Simulation summary

* MoPd6Zn in P4/mmm, #123, neutral interstitial boron atom, 32-atom supercell: AM05 density of states within about 0.4 eV of the Fermi level 0.583 states/eV per atom
* Hf2ZrTiN4 in P3m1, #156, nitrogen-site sulfur (next to 6 Hf), 1 of 16 replaced: rev-vdW-DF2 (remark: doubtful: it includes the strain energy of another functional's geometry) substitution energy 2.95 eV
* BiSbSTe2, sheet: HSEsol ionization potential 5.68 eV
* Ga2PSb, (010) surface slab, ~7 Å thick ({11-20} of the parent hexagonal lattice), outermost Ga replaced by Al: DFT (PBEsol) work function 4.46 eV
* In3NP2 in Imm2, (010) surface, 11.9 Å film: r2SCAN meta-GGA calculated smallest direct gap 0.335 eV
* (0 0 1) ScAgTe2 surface in P-42_1m, #113, thickness t = 18.2 Å: r²SCAN+D3(BJ) surface energy 0.50 J/m²
* chalcopyrite AgAlTe2: HSE06 hybrid DFT calculated widest gap near the Fermi level 2.091 eV, calculated gap between filled and empty levels 2.091 eV [observed: band gap = 2.2 eV (chalcopyrite)]
* MgHg3Zn2S6 in Cm, #8: r2SCAN meta-GGA lattice constant a 14.97 Å, lattice constant b 4.001 Å, lattice constant c 9.599 Å
* ScAlN2 in P4mm, neutral Al-on-Sc antisite (site 1 of 3), 48-atom cell, from the pure elements: BEEF-vdW (remark: doubtful: it includes the strain energy of another functional's geometry) defect formation energy 0.95 eV
* V7Fe6 in R-3m: PET-OMat-S (machine-learned potential) elastic constant C44 58.92 GPa, Poisson's ratio (Hill average) 0.317, longitudinal speed of sound in a polycrystal 5.979 km/s, transverse speed of sound in a polycrystal 3.098 km/s, elastic Debye temperature 449.0 K
* Ti6Bi2N, (0001) surface slab, thickness t ≈ 14 Å (ordered-cell indices), Sb substitution at the outermost Bi sites: r2SCAN meta-GGA net moment 0.33 μB per atom
* YAgSeTe in C2/m, #12: TASK calculated band gap 2.48 eV
* (10-10) Hf5In surface in P-62m, #189, thickness t = 18.8 Å: DFT (PBEsol) surface energy 2.25 J/m²
* SiP, silicon-site aluminum in a sheet, 1 of 32 replaced: r²SCAN+rVV10 net spin moment of the cell 1 μB, largest spin moment on one atom 0.080 μB
* HfV2Ga4 in I4/mmm, (101) surface, 12.0 Å film: DFT (PBEsol) work function 4.68 eV
* HfSnGe2O8 in C2/m, #12, neutral oxygen monovacancy (next to 1 Ge, 1 Hf and 1 Sn), 36-atom supercell, referenced to the pure elements: MS1 (remark: doubtful: it includes the strain energy of another functional's geometry) defect formation energy 4.19 eV
* (1 0 0) NiHfAs2 surface in P4/nmm, #129, thickness t = 9.5 Å: HISS calculated band gap 0.00 eV
* (10-10) Pd6AlSn2 surface in P-62m, #189, thickness t = 12.1 Å: HSE06 hybrid DFT density of states within about 0.2 eV of the Fermi level 0.284 states/eV per atom
* Zr2TiSnTe8 in P2/m, sheet, 1 layer: r²SCAN+D3(BJ) energy of formation -0.63 eV per atom
* GaBP2 in Pm, #6, neutral interstitial lithium atom, 24-atom supercell, referenced to the pure elements: DFT-LDA (remark: doubtful: it includes the strain energy of another functional's geometry) defect formation energy 0.68 eV
* Zr3RuZn2 in P-3m1, #164, zinc-site mercury, 1 of 12 replaced: SOGGA11 calculated gap between filled and empty levels 0.000 eV
* GeSi2 in Pmna, Co substituting for Si (next to 4 Si), 1 in 16: DFT (PBEsol) (remark: doubtful) net spin moment of the cell 0.105 μB, largest spin moment on one atom 0.055 μB
* Ti5Ta3N4 in P4mm, #99, titanium-site tungsten (site 1 of 5), 1 of 20 replaced: r2SCAN meta-GGA lattice constant a 3.071 Å, lattice constant c 15.95 Å, mean distance from the doped site to its nearest neighbour 2.243 Å, change in volume per atom -0.396 %
* β-MgMoO4 in C2/m, #12, molybdenum-site silver (site 1 of 2), 1 of 4 replaced: HSE06 hybrid DFT lattice constant a 10.75 Å, lattice constant b 8.715 Å, lattice constant c 7.020 Å, mean distance from the doped site to its 4 nearest neighbours 1.948 Å, change in volume per atom -1.897 %
* (1 0 0) ScRuPtSn surface in I-4m2, #119, thickness t = 4.3 Å: HISS calculated band gap 0.00 eV
* Ni9In2Sn in P4/mmm, Pd substituting for Ni (site 1 of 4), 1 in 36: r2SCAN meta-GGA lattice constant a 3.712 Å, lattice constant c 11.08 Å, mean distance from the doped site to its 12 nearest neighbours 2.666 Å, change in volume per atom 0.865 %
* Nb2WCN2 in P-6m2, P substituting for N, 1 in 8: r²SCAN-L (remark: doubtful: it includes the strain energy of another functional's geometry) substitution energy 2.10 eV
* CaFe2SiP in I4mm, #107, neutral silicon antisite on the iron site, 25-atom supercell, referenced to the pure elements: DFT-LDA (remark: doubtful: it includes the strain energy of another functional's geometry) defect formation energy 1.67 eV
* Sr2Pd4Ga3Al in P-4m2, #115, neutral palladium antisite on the gallium site (4-fold site), 40-atom supercell, referenced to the pure elements: rev-vdW-DF2 (remark: doubtful: it includes the strain energy of another functional's geometry) defect formation energy 0.45 eV
* WPt3Ni, (010) surface slab, thickness t ≈ 14 Å (ordered-cell indices), Au substitution at the outermost Pt sites: HSE06 hybrid DFT density of states within about 0.2 eV of the Fermi level 0.560 states/eV per atom
* (0 1 0) Pb5S2SeTe2 surface in C2/m, #12, thickness t = 4.4 Å: r2SCAN meta-GGA calculated band gap 1.65 eV
* V3Ir5 in Amm2, #38, iridium-site silver (site 2 of 3), 1 of 20 replaced: HSE06 hybrid DFT (remark: doubtful: it includes the strain energy of another functional's geometry) substitution energy 2.11 eV